At the r2SCAN level, Au3 Ir1 Zn5 (space group I4mm) shows a volume of 15.0 Å³/atom.
According to PBEsol, KSi2BO6 (space group P1) has an energy of formation of -2.67 eV/atom.